First-principles data

compound, system, functional, remark, result
CsCl-type RuAl(110) + 1 adsorbed S atom per cell, 101 Å² surface cell, PBEsol + Boltzmann transport, the same calculation in r2SCAN missed its lab check on pure metals, "diffuseness 1 - p of electron scattering (share of drift momentum lost, 0 if specular) 0.612; added resistivity times thickness per surface of a thick film (averaged over current directions) 6.65 μΩ cm nm; added resistivity times thickness per surface of a thick film (current along [001]) 2.77 μΩ cm nm; added resistivity times thickness per surface of a thick film (current along [1-10]) 10.54 μΩ cm nm; diffuse-scattering cross-section per defect 19.4 Å²; rise in resistivity times thickness over the clean surface's, scaled to one defect per nm² 2.11 μΩ cm nm"
a-Si3N4 with 4.3 NH2/nm² and 4.3 NH/nm², "reaction C2F3O2* + H2O → CF3COOH + OH* at a full inhibitor layer of CF3COOH (bound by CF3COOH + NH2* → C2O2F3* + NH3; 3.4 per nm²), 1.16 nm² cell, gas at 10 Pa", transition-state theory on HSE06-D3(BJ)//r2SCAN+rVV10, r2SCAN+rVV10 missed its lab check on layers' densities and losses; its edge-sharing tetrahedra may be unusually reactive; one patch of a glass that a learned potential made; the slab has a lower form, Arrhenius activation energy of desorption of the gaseous product (250 °C) 0.65 eV; log10 of the rate constant of desorption of the gaseous product in s⁻¹ (250 °C) 10.6
Σ43 (335)[1-10] symmetric tilt grain boundary in diamond-cubic C, -, r2SCAN, -, shortest C-C distance 1.47 Å
elementary step Si2H6_ad → 2 SiH3_ad on Si-terminated Mo3Si(110), -, harmonic transition-state theory on RPBE//rev-vdW-DF2, an adsorbate has partly split; an earlier saddle may be higher, log10 of the forward rate constant in s⁻¹ (200 °C) 11.3; log10 of the forward rate constant in s⁻¹ (300 °C) 11.6; log10 of the forward rate constant in s⁻¹ (400 °C) 11.7